crystal & case & theory & remark & result \\
\hline
wurtzite GaN & Al$_{i}$ & DD-RSH-CAM & this charge state isn't settled & shortest Al–N bond length, q = +3 1.88 Å; shortest Al–N bond length, q = +1 1.90 Å \\
isolated neutral Ar–Rh diatomic system & zero of energy at infinitely separated atoms, lowest electronic state obtained & scalar-relativistic CCSD(T) & not checked against measurements; less sure, as one determinant describes the pair poorly & two-body interaction energy at 2.4 Å separation 0.171 eV \\
surface reaction Rh(CH$_{2}$CHCH$_{2}$)(CO)(a) → Rh(CO)(a) + CH$_{2}$CHCH$_{2}$(a) on Si-terminated MnP-structured RhSi(011) (axes b < a < c) & - & rev-vdW-DF2 & this method missed its lab check; only an estimate, as no saddle converged & transition-state energy relative to the adsorbed reactant 0.48 eV \\
α-cristobalite SiO2(101) with 4.9 Cl per nm² & etch step (*O)3SiCl + HF(g) + H2O(g) → (*O)3SiF + HCl(g) + H2O(g) (HF replacing Cl, with H2O as the proton's relay), 1.63 nm² cell & HSE06-D3(BJ)//r2SCAN+rVV10 with a ωB97M-V cluster correction & r2SCAN+rVV10 missed its lab check on barriers; a higher saddle may lie on the way & forward barrier from the adsorbed state 0.88 eV; transition-state energy relative to the separated reactants 0.17 eV; E$_{a}$,rev (from adsorbed products) 1.19 eV \\
cyclo-C(C)CCHCHCH adsorption structure on Rh(111) & - & rev-vdW-DF2 & this method missed its lab check & formation energy ΔE$_{f}$ with respect to gaseous CH$_{4}$ and H$_{2}$ 6.76 eV \\
V_O + H near the interface of a-SiO$_{2}$ on a-InGaZnO$_{4}$ & 0.7 Å deep in a-InGaZnO$_{4}$, measured from interface 2 & HSE06 & one site in one model; the passivant doesn't stay bonded at the defect; its depth differs with its charge & net spin magnetic moment in charge state +3 0.00 μ_B; nearest-neighbor distance of the H atom, to O, charge state +3 0.975 Å; q$_{IAO}$(H), charge state +3 0.41 e \\
hydroxylated α-Al2O3(0001), with 15.3 bridging OH per nm², after adsorbing 0.7 HF per nm² & 1.37 nm² cell & r2SCAN+rVV10 & a rebuilt layer, which a real surface needn't reach & mean Bader charge of added H bonded to 1 O 0.57 e; average H–O bond length of added H bonded to 1 O 0.958 Å \\
SiH$_{4}$(ads) on bare β-phase Si$_{3}$N$_{4}$(0001) & non-dissociative adsorption, θ = 0.67 nm⁻² & RPA@PBEsol//r2SCAN+rVV10 & not checked against measurements; the surface is metastable, as it has a lower form; at best metastable, as a reacted form is lower in r2SCAN+rVV10 & adsorption energy, defined as E(adsorbate/surface) − E(surface) − E(free adsorbate) -0.76 eV \\